First-principles data

Within DFT-PBEsol, AlGaS$_{2}$Te [Cm] is found to have a volume of 24.3 Å³/atom.
Within DFT-r2SCAN, ScPtIn2 [I4/mmm] is found to have a volume of 20.4 Å³/atom.